Computed values

At the r2SCAN+U level, Ca$_{4}$CrIrV$_{2}$O$_{12}$ (P$\bar{1}$) shows a bulk modulus B$_{0}$ of 198 GPa.
According to DFT-HSE06, ScSbTe$_{3}$ (Pnma) has a theoretical E$_{g}$ of 1.15 eV.